{"compound": "scandium nitride (100)/hexagonal gallium nitride (101̄0)", "method": "r²SCAN+rVV10", "work of separation [J/m²]": 1.23, "shortest distance across [Å]": 2.11, "interface dipole [eV]": -1.18}
{"compound": "P63/mmc Mg(0001) on Fm-3m BaSe(100)", "method": "r²SCAN+rVV10", "remark": "this method failed a lab check: work of separation", "work of separation [J/m²]": 0.433}